| formula | space group | system | method | remark | result |
|---|---|---|---|---|---|
| Bi1 La3 N1 P1 | No. 11 | (001) surface, film 9.3 angstroms in thickness | WC | - | electronic density of states near the Fermi level (within about 0.2 eV) 0.123 states/eV per atom |
| Ga1 Ir3 Sc2 | No. 164 | (10-10) surface, film 3.8 angstroms in thickness | r2SCAN meta-GGA | doubtful | electronic density of states near the Fermi level (within about 0.2 eV) 0.332 states/eV per atom |
| Au1 Mo1 Ti2 | No. 123 | (110) surface, film 11.3 angstroms in thickness | DFT (PBEsol) | - | electronic density of states near the Fermi level (within about 0.2 eV) 0.929 states/eV per atom |
| Ba3Pt7Ga2 | C2/m | (100) surface, 4.6 Å film | r2SCAN meta-GGA | - | electronic density of states near the Fermi level (within about 0.2 eV) 0.325 states/eV per atom |
| Mo2 S3 Se3 Ta1 | No. 8 | freestanding sheet, 2-layer | rVV10 | - | electronic density of states near the Fermi level (within about 0.2 eV) 0.406 states/eV per atom |
| Ag2 La1 Sn2 | No. 139 | (100) surface, film 4.5 angstroms in thickness | DFT (PBEsol) | doubtful | electronic density of states near the Fermi level (within about 0.2 eV) 0.356 states/eV per atom |
| Ir4 Mn1 | No. 87 | - | DFT (PBEsol) | not the ground state | electronic density of states near the Fermi level (within about 0.2 eV) 1.017 states/eV per atom; spin polarisation near the Fermi level 10.85 %; VRH shear modulus G 208.8 GPa; Young's modulus (Voigt–Reuss–Hill average) 510.6 GPa; elastic stiffness constant C11 553.6 GPa; elastic stiffness constant C12 162.1 GPa |
| TiNb3Ga2 | - | (010) film, about 13 Å thick (on the ordered crystal's own axes), with Al for the outermost Ga | BEEF-vdW | - | electronic density of states near the Fermi level (within about 0.2 eV) 1.000 states/eV per atom |
| In1 La8 Mg2 | No. 12 | (001) surface, film 7.6 angstroms in thickness | DFT (PBEsol) | - | electronic density of states near the Fermi level (within about 0.2 eV) 1.346 states/eV per atom |
| Al5 Ba1 Ni1 Pt1 | No. 44 | - | DFT (PBEsol) | - | electronic density of states near the Fermi level (within about 0.2 eV) 0.325 states/eV per atom |
| Ga1 Pt8 | No. 139 | (110) surface, film 11.7 angstroms in thickness | HSE06 hybrid DFT | - | electronic density of states near the Fermi level (within about 0.2 eV) 0.702 states/eV per atom |
| Co2 Fe3 Ni2 | No. 160 | (11-20) surface, film 3.7 angstroms in thickness | DFT (PBEsol) | - | electronic density of states near the Fermi level (within about 0.2 eV) 1.223 states/eV per atom; spin polarisation near the Fermi level -75.54 %; maximum atom-resolved spin moment 2.965 μ_B |
| NbPd2 | I4/mmm | (100) surface, 8.4 Å film | r²SCAN+D3(BJ) | - | electronic density of states near the Fermi level (within about 0.2 eV) 0.821 states/eV per atom |
| Sc5RhAg4 | P4/mmm | (101) surface, 13.0 Å film | vdW-DF3-opt1 | - | electronic density of states near the Fermi level (within about 0.2 eV) 0.944 states/eV per atom |
| IrNiSe4 | C2/m | sheet, 3 layers | rev-vdW-DF2 | - | electronic density of states near the Fermi level (within about 0.2 eV) 0.581 states/eV per atom |
| Au3 Ba4 | No. 166 | - | HSE06 hybrid DFT | - | electronic density of states near the Fermi level (within about 0.2 eV) 0.665 states/eV per atom |
| Mo3 W4 | No. 160 | (11-20) surface, film 11.1 angstroms in thickness | optPBE-vdW | - | electronic density of states near the Fermi level (within about 0.2 eV) 0.776 states/eV per atom |
| Cu2 Ni3 | No. 166 | (10-11) surface, film 4.3 angstroms in thickness | r2SCAN meta-GGA | - | electronic density of states near the Fermi level (within about 0.2 eV) 0.748 states/eV per atom; spin polarisation near the Fermi level -56.07 %; maximum atom-resolved spin moment 0.902 μ_B |
| Au2 Co1 Pd1 Sn4 | No. 12 | - | TASK | - | electronic density of states near the Fermi level (within about 0.2 eV) 0.455 states/eV per atom |
| Ag1 Pd5 | No. 65 | (010) surface, film 11.7 angstroms in thickness | DFT (PBEsol) | - | electronic density of states near the Fermi level (within about 0.2 eV) 1.489 states/eV per atom |
| alpha-Sr2VO4 | No. 139 | (100) surface, film 5.7 angstroms in thickness | r²SCAN+rVV10 | - | electronic density of states near the Fermi level (within about 0.2 eV) 0.111 states/eV per atom; spin polarisation near the Fermi level 99.43 %; maximum atom-resolved spin moment 1.277 μ_B |
| Au1 Pt1 Ti1 | No. 129 | - | r²SCAN+rVV10 | - | electronic density of states near the Fermi level (within about 0.2 eV) 0.390 states/eV per atom |
| Ni3 Ta1 | No. 166 | (0001) surface, film 12.8 angstroms in thickness | HSE06 hybrid DFT | - | electronic density of states near the Fermi level (within about 0.2 eV) 0.302 states/eV per atom |
| Cu2 Ni3 Ru1 | No. 156 | (11-20) surface, film 7.6 angstroms in thickness | HISS | - | electronic density of states near the Fermi level (within about 0.2 eV) 0.315 states/eV per atom; spin polarisation near the Fermi level -9.44 %; maximum atom-resolved spin moment 1.726 μ_B |